{"formula": "silicon atom jump along Si(0)-Si(II)-O at the interface between Si(110) and SiO₂ (model D, entry 25, with Si-Si distance 2.35 Å and Si-O-Si angle 134°)", "xc": "PET-MAD (a learned potential)", "formation energy E_f relative to the atom in bulk crystalline Si [eV]": 2.56, "reaction energy of the hop [eV]": 0.823}
{"formula": "Ge jump across Si(II)-O-Si(III) bridge no. 12 (bond angle 134°) in model D of the SiO₂/Si(110) interface", "xc": "HSE06", "formation energy E_f relative to the atom in bulk crystalline Si [eV]": 3.71, "reaction energy of the hop [eV]": 0.236, "E_m [eV]": 0.765}